We ran r2SCAN meta-GGA on a (110)-cut slab of intermetallic MgY2Au (thickness ~8 Å, Pd replacing the outermost Au atoms) and found that its work function is 3.48 eV. We ran r²SCAN+rVV10+SOC on Ag5InF8 (silver indium fluoride) (No. 12) and found that its calculated widest gap near the Fermi level is 0.758 eV and its calculated gap between filled and empty levels is 0.758 eV. When a neutral In vacancy (site 1 of 4) in In4AlP2As3 (Cm) (30-atom cell, from the pure elements) is calculated with DFT-LDA (remark: doubtful: it includes the strain energy of another functional's geometry), the formation energy is 4.31 eV. When the (010) surface of LaRu2AlO6 (Pmn21) (11.1 Å film) is calculated with HSE06 hybrid DFT (remark: doubtful), the calculated smallest direct gap is 0.446 eV. When BaSrIrBiO6 (No. 1) is calculated with MACE-MPA-0 (machine-learned potential), the formation energy is -1.88 eV per atom. We ran HSE06 hybrid DFT on the intermetallic Ti3TaNb2Ru6(10-10) surface (No. 164) (film 11.4 angstroms in thickness) and found that its density of states within about 0.2 eV of the Fermi level is 0.497 states/eV per atom. We ran r2SCAN meta-GGA on the In2GaAs2Sb(100) surface (No. 119) (film 8.6 angstroms in thickness) and found that its electron affinity is 3.98 eV. We ran PET-OMat-S (machine-learned potential) on a neutral Pt vacancy defect (VPt) (site 1 of 3) in TiPt3Si6 (titanium platinum silicide) (No. 156) (relative to the pure elements, supercell of 30 atoms) and found that its formation energy is 2.09 eV. When intermetallic LaNiCu2 (No. 194) is calculated with HSE06 hybrid DFT, the density of states within about 0.4 eV of the Fermi level is 0.511 states/eV per atom. When the (100) surface of Ga4AlPSb4 (Imm2) (4.2 Å film) is calculated with PET-OMAD-S (machine-learned potential), the surface energy is 0.51 J/m². When the intermetallic ZrCuAl(10-10) surface (No. 189) (film 5.7 angstroms in thickness) is calculated with HSEsol (remark: doubtful: it includes the strain energy of another functional's geometry), the surface energy is 2.37 J/m². When intermetallic Hf6ReW2Pt3 (No. 65) is calculated with GGA-PBEsol, the formation energy is -0.60 eV per atom. We ran r²SCAN+rVV10 on a neutral Fe-on-I antisite defect (FeI) in K2FeO6I (No. 225) (relative to the pure elements, supercell of 40 atoms) (remark: not the ground state) and found that its formation energy is 0.00 eV. When a (10-10)-oriented surface of ScHfP2 (scandium hafnium phosphide) (No. 166) (film 5.3 angstroms in thickness) is calculated with optB88-vdW, the work function is 4.46 eV. We ran GGA-PBEsol on the (110) surface of AuAgCu2 (Pmmm) (8.8 Å film) (remark: doubtful) and found that its density of states within about 0.2 eV of the Fermi level is 0.405 states/eV per atom. We ran r2SCAN meta-GGA on a neutral native Ge interstitial (Ge_i) in SnGe11 (tin germanide) (No. 25) (24-site supercell) and found that its largest shift of a host atom is 0.220 Å.